At the HSE06+D3 level, Cu₅Se₃ (P4₂/mnm, no. 136) shows an E_f of -0.2 eV per atom.
According to r²SCAN, CsCuGeS₄ (P4₂/mnm, no. 136) has an E_f of -0.6 eV per atom.
At the r2SCAN+rVV10 level, Ga₂In₃Sb₅ (I4/mmm, no. 139) shows an E_f of 0.1 eV per atom.
At the r²SCAN level, NbO₅V (P4₂/m, no. 84) shows an E_f of -2.5 eV per atom.